Calculated properties

r²SCAN gives oxygen vacancies in α-Ga₂O₃ (neutral charge state) (remark: a lower structure may have been missed; this charge state may not be the stable one) a shortest vacancy–Ga distance of 1.62 Å, a distance of the 2nd closest Ga atom from the vacancy site of 1.64 Å and a Ga–vacancy separation for the 3rd to 4th closest Ga atoms of 2.19 Å.